Calculated properties

[r2SCAN meta-GGA] Tl2InAlP4 in I-4: E_form = -0.2 eV atom⁻¹
[r2SCAN meta-GGA] MgSc5Nb6O24 in P-1: E_form = -3.2 eV atom⁻¹
[r2SCAN meta-GGA] cubic CdNd2Te4 in No. 227: E_form = -1.4 eV atom⁻¹
[r2SCAN meta-GGA] trigonal FeMnGe in No. 164: E_form = -0.1 eV atom⁻¹
[r2SCAN meta-GGA] orthorhombic aluminum arsenide in No. 61: E_form = -0.6 eV atom⁻¹; vs expt.: AlAs (cubic, F-43m): formation enthalpy = -116.3 kJ/mol (298 K)
[r2SCAN meta-GGA] BaTi3O7 in P21/m: E_form = -3.4 eV atom⁻¹
[rev-vdW-DF2] FrCsS in P4/nmm: E_form = -1.1 eV atom⁻¹
[HSE06 hybrid DFT] orthorhombic Sn2Ni3 in No. 62: E_form = -0.3 eV atom⁻¹; vs expt.: Sn2Ni3 (phase not stated): formation enthalpy = -156 kJ/mol, or -0.324 eV/atom (298 K)
[r2SCAN+rVV10] monoclinic Si2OCl6 in No. 15: E_form = -1.7 eV atom⁻¹
[r2SCAN meta-GGA] Ti3WO6(PO4)2 in P1: E_form = -2.8 eV atom⁻¹
[r2SCAN+rVV10] tetragonal Cu8Bi4O4S7 in No. 139: E_form = -0.6 eV atom⁻¹
[r2SCAN meta-GGA] orthorhombic CuPd3 in No. 65: E_form = -0.1 eV atom⁻¹
[r2SCAN+rVV10] orthorhombic In4HfCs4SiP8 in No. 23: E_form = -0.6 eV atom⁻¹
[r2SCAN meta-GGA] rhombohedral Al2Ti2N in No. 166: E_form = -1.0 eV atom⁻¹
[HSE06 hybrid DFT] tetragonal In2Au3CuTi2 in No. 115: E_form = -0.3 eV atom⁻¹
[r2SCAN+rVV10] orthorhombic AlIn7As8 in No. 18: E_form = -0.4 eV atom⁻¹
[HSEsol] orthorhombic In16GeTe7S16 in No. 35: E_form = -0.5 eV atom⁻¹
[r2SCAN+rVV10] tetragonal AlNiPt2 in No. 139: E_form = -0.7 eV atom⁻¹
[r2SCAN meta-GGA] D019 Mn3Ga in P63/mmc: E_form = -0.2 eV atom⁻¹
[r2SCAN+rVV10] monoclinic Sb5Se5S2 in No. 12: E_form = -0.2 eV atom⁻¹
[r2SCAN meta-GGA] monoclinic IrSnCl5 in No. 4: E_form = -0.9 eV atom⁻¹
[r2SCAN meta-GGA] tetragonal Ni2ScSi3 in No. 139: E_form = -0.4 eV atom⁻¹
[r2SCAN meta-GGA] Nb3Cd in P4/nmm: E_form = 0.1 eV atom⁻¹
[r2SCAN meta-GGA] tetragonal GaTaIr2 in No. 139: E_form = -0.7 eV atom⁻¹